## (0001) surface of β-Si3N4 with NH2 and NH coverages of 6.0 and 6.0 nm⁻², C atom (in C10H24MoN3; bonded to N and 3 C; one of 2 alike) of the adsorbed product of the step N-H* + Mo(NtBu)2(NMe2)2 → N-Mo(NtBu)2(NMe2)* + HNMe2, coverage = 0.67/nm2
r2SCAN+rVV10 results
remark: the product may have lower forms
bond length d(C-N): 1.45 Å
bonded C–C distance: 1.53 Å
z coordinate relative to the highest non-hydrogen atom of the slab without adsorbate: 3.4 Å

## α-cristobalite SiO2(101) with 4.9 single silanols per nm², C atom (in C6H16MoN3; bonded to N and 3 C) of the adsorbed product of the step O-Mo(NtBu)2(NMe2)* → O-Mo(NtBu)(NMe2)(NH)* + Me2C=CH2 (earlier: Mo(NtBu)2(NMe2)2 binds at O-H and loses NMe2 as HNMe2), coverage 0.61 per nm²
r2SCAN+rVV10 results
remark: the product may have lower forms
bond length d(C-N): 1.44 Å
bonded C–C distance: 1.53 Å
z coordinate relative to the highest non-hydrogen atom of the slab without adsorbate: 2.8 Å